Calculated properties

According to r²SCAN, SrPtO3 (Cmcm) has a shear modulus of 77.1 GPa and a Young's modulus of 200 GPa.
At the r²SCAN level, LiSc(SO4)2 (P-4) shows an electronic permittivity of 2.23.
According to r²SCAN+rVV10, Zr3Mo2S10 (P312) has an energy of formation of -1.46 eV/atom.
At the r²SCAN+D4 level, Cu4TiS4 (I-42m) shows a net moment of 0.00 μB/atom.
At the r²SCAN, of the electrons alone level, RbNbS2 (P63/mmc) shows a refractive index of 3.232.
At the LDA against the same mixture level, Li2PbSn2 (Cmmm) (compare: mixture) shows an energy in LDA above the mixture of its competing phases of 39 meV per atom.
At the r²SCAN+rVV10 level, BaBeSiO4 (P31c) shows a volume of 12.8 Å³/atom.
According to at 0 K, r²SCAN, LiTaOF4 (Cc) has a largest clamped Pockels coefficient r of 127.96 pm/V, a clamped n³r in the best direction of 784.2 pm/V and a largest clamped n³r over the permittivity along the field of 16.87 pm/V.